First-principles data

formula & symmetry & case & theory & remark & result & expt. \\
\hline
SnSi2Ge3 & Imm2 & - & optB86b-vdW & doubtful: it includes the strain energy of another functional's geometry & formation enthalpy 0.06 eV atom⁻¹ & - \\
Al2SbAs & P-4m2 & 1 + 1 superlattice & PET-MAD-S 1.6 (machine-learned potential) & - & formation enthalpy -0.40 eV atom⁻¹ & - \\
ZrBr₂Cl₂ & #3 & (2+2) SL & PBE+D3(BJ) & doubtful & hole effective mass (harmonic mean over directions) 2.219 m₀ & - \\
ZnO & #129 & - & PBE+D3(BJ) & - & crystallographic density Dx 5.036 g cm⁻³; mean nearest-neighbor separation 2.015 angstrom; a 3.979 angstrom; unit cell dimension c 3.389 angstrom; Zn–neighbour distance averaged over the 4 closest atoms 2.015 angstrom & ZnO (zincite, P63mc): density = 5.675 g/cm³ (298 K, theoretical, from X-ray diffraction) \\